Calculated properties

monoclinic C5H13O3P (P2_1/c), 2 GPa | r2SCANh | calculated band gap 6.92 eV
trigonal VTiHfTe6 (P3m1) | rev-vdW-DF2 | E_f -0.60 eV/atom
triclinic C4Br4S3 (P-1) | rVV10 (remark: doubtful) | electron effective mass m* 1.42 m0
tetragonal Ir2RuCr (P4/mmm) | r2SCAN+SOC (remark: doubtful) | total magnetic moment per atom 0.24 μB per atom
trigonal HfMgN2 (P3m1), -1.5% biaxial strain parallel to (11-20) | HSE06+BSE | Eb^exc of the direct-exciton ground state 0.458 eV | photon energy of the first optically allowed exciton resonance 3.921 eV | RI at 589 nm (incl. excitons) 2.732
cubic germanium tetrafluoride (GeF4) (I-43m), 3 GPa | mBJ | median energy of optical excitations 17.71 eV
tetragonal ZnAlMn2 (P4/mmm) | LAK | density of electronic states g(E) within roughly 0.2 eV on either side of the Fermi level 0.485 states/eV per atom | Fermi velocity averaged over the Fermi surface 5.616 10⁵ m/s | degree of spin polarisation around EF -42.99 % | maximum local spin moment 3.873 Bohr magnetons
trigonal GaMgPt4Y2 (P-3m1) | PET-OMat-S (machine-learned potential) | G_VRH 43.36 GPa | Young's modulus (Voigt–Reuss–Hill average) 115.5 GPa | elastic stiffness constant C11 178.3 GPa | elastic stiffness constant C12 98.51 GPa | elastic stiffness constant C13 78.06 GPa | elastic stiffness constant C33 171.0 GPa
orthorhombic VTi3SiC2 (Cmcm) | PET-MAD-S 1.6 (machine-learned potential) | average volume per atom 12.2 Å3/atom
monoclinic In2Ru8TiSc5 (P2/m) | HSE06 | density of electronic states g(E) within roughly 0.4 eV on either side of the Fermi level 0.466 states/eV per atom
trigonal HfCe2O6 (P-3m1), -2% [0001] uniaxial strain | r2SCAN (remark: doubtful) | electron effective mass m* 4.24 m0
cubic HgBaKSb (F-43m) | r2SCAN | lattice parameter a 8.315 Å | ρ_calc 5.762 g/cm^3 | mean distance to the closest neighbouring atom 3.601 Å
triclinic ordered LiCNSe0.5S0.5 (P1), ordering with P1 symmetry, 56% of pairs unlike | r2SCAN | average volume per atom 21.8 Å3/atom
tetragonal AgCoLa2Mg (P4/mmm) | MACE-MPA-0 (machine-learned potential) (remark: without LO-TO splitting) | highest phonon wavenumber at q = 0 (without LO–TO splitting) 336 cm^-1
orthorhombic Li4Sr2Ba (Immm) | HSE06 (remark: doubtful: it relaxed to a cell whose proportions differ from the given one's by over 8%) | average volume per atom 39.7 Å3/atom
hexagonal SnCa6Sr6Si5 (P-6), +1.5% biaxial strain parallel to (0001) | vdW-DF3-opt2 | E_strained − E_unstrained 3.099 meV per atom | average in-plane stress (tensile positive) 1.083 GPa
TeAsI (P3m1) | SCAN | electron effective mass m* 0.75 m0
monoclinic CoU2S5 (C2/c), +4.5% biaxial strain parallel to (001) | MS-PBEl | density of electronic states g(E) within roughly 0.4 eV on either side of the Fermi level 0.956 states/eV per atom | degree of spin polarisation around EF 98.61 % | maximum local spin moment 1.894 Bohr magnetons
rhombohedral GaCu2Ca (R-3m) | r2SCAN | density of electronic states g(E) within roughly 0.2 eV on either side of the Fermi level 0.391 states/eV per atom | Fermi velocity averaged over the Fermi surface 7.649 10⁵ m/s | G_VRH 33.22 GPa | Young's modulus (Voigt–Reuss–Hill average) 84.85 GPa | elastic stiffness constant C11 168.8 GPa | elastic stiffness constant C12 56.93 GPa
MgBi2Te4 (R-3m) | GW (G0W0 from r2SCAN) | calculated minimum vertical band gap 1.235 eV
RuIrO4 (Cmmm), +2% uniaxial strain along [010] | OFR2 | density of electronic states g(E) within roughly 0.2 eV on either side of the Fermi level 0.472 states/eV per atom | E_strained − E_unstrained 5.340 meV per atom | uniaxial stress σ (positive in tension) 8.296 GPa
orthorhombic ordered VAuAl1.5Ga0.5 (Fmmm) | PBEsol | E_f -0.30 eV/atom
LuCoNiAs2 (P4/nmm) | SOGGA | density of electronic states g(E) within roughly 0.2 eV on either side of the Fermi level 0.483 states/eV per atom
orthorhombic AlScAgLiSe4 (Ama2) | HSE06 | relative energy vs. I-4 ordering 77.97 meV per atom
tetragonal Sn5RuU (P4/mmm) | optB86b-vdW (remark: doubtful: it includes the strain energy of another functional's geometry) | E_f -0.13 eV/atom
trigonal Cu3FrS2 (P-3m1) | r2SCAN | compression modulus 23 GPa
rhombohedral ZrSrPI (R3m) | HSE06 (remark: doubtful: the average over energy may be far from the value at the Fermi level itself, and can even change the other way) | density of electronic states g(E) within roughly 0.2 eV on either side of the Fermi level 0.186 states/eV per atom
monoclinic ordered Zr0.5Ti0.5Se1.5Te0.5 (Cm), -3% biaxial strain parallel to (100) | SCAN | density of electronic states g(E) within roughly 0.2 eV on either side of the Fermi level 0.223 states/eV per atom
tetragonal Ag3Ni12Mn (P4/mmm) | PET-OMat-S (machine-learned potential) | compression modulus 164 GPa
Bi4Se7S (Cm), -2.4% uniaxial strain along [010] | PET-OMAD-S+D3(BJ) (machine-learned potential) | average volume per atom 24.3 Å3/atom
tetragonal RuV5 (P4/mmm) | LDA | calculated band gap 0.00 eV
21R-silicon carbide, +2.25% shear, axes [1-100] and [11-20] | PBEsol | electron effective mass m* 0.43 m0 [measured: unstrained SiC (phase not stated): electron mass 0.6 m_e]